Compound  Space group  Case  Method  Remark  Result
Ca3Hf2TaN6  No. 12  zirconium atom occupying a hafnium lattice site, 1 out of 6  DFT-LDA  doubtful: it includes the strain energy of another functional's geometry  substitution energy 0.24 eV
GaAl5Sb6  No. 146  neutral antimony on the aluminum site (site 2 of 3), relative to the pure elements, supercell of 48 atoms  DFT-LDA  doubtful: it includes the strain energy of another functional's geometry  defect formation energy 1.49 eV